Calculated properties

formula, case, method, remark, result
"a-InGaZnO4 (low density, 5.24 g/cc)", "Ga atom (neighbours O at 1.85, 1.87, 1.96 and 2.11 Å; H at 1.61 Å; nearest metal Ga at 2.72 Å; 1.61 Å from the defect) at interstitial H (charge -1; as H on metal; nearest metals Ga at 1.6 Å, Ga at 1.8 Å, Ga at 2.6 Å, Zn at 2.7 Å and Zn at 3.4 Å)", r2SCAN, "not checked against measurements; a learned potential made the glass; usually not the lowest form at this charge; without the cell's charged background, about 0.2 eV higher per unit of positive charge; with the core hole its sign may differ", initial-state gallium 1s core-electron binding energy minus its mean value in the film without defects 0.00 eV; initial-state Ga 1s core-level shift (CLS) from the same atom's binding energy in the pristine structure -0.09 eV
pristine Mo(110), "diethyl disulfide adsorbed, 1.12 nm² of surface per supercell", transition-state theory on optB88-vdW//r²SCAN+rVV10, not checked against measurements, Arrhenius desorption activation energy of the intact molecule at 250 °C 2.13 eV; log10 of the rate constant for non-dissociative desorption in s⁻¹ at 150 °C -7.9; log10 of the rate constant for non-dissociative desorption in s⁻¹ at 250 °C -3.0; log10 of the rate constant for non-dissociative desorption in s⁻¹ at 350 °C 0.3; log10 of the rate constant for non-dissociative desorption in s⁻¹ at 450 °C 2.6